Calculated properties

- A15 V3Ir, calculated at 600 K: DFT-r2SCAN ω at 50% κph accumulation 106 cm^-1, ω at 90% κph accumulation 256 cm^-1